According to HSE06, Pb4Sr4SiGe3 (No. 6) (remark: doubtful: it includes the strain energy of another functional's geometry) has an energy of mixing from SrPbSi and SrPbGe in the Pnma structure of 0.197 meV/atom.
At the HSE06 level, Pb4Sr4Si3Ge (No. 6) (remark: doubtful: it includes the strain energy of another functional's geometry) shows an energy of mixing from SrPbSi and SrPbGe in the Pnma structure of 0.313 meV/atom.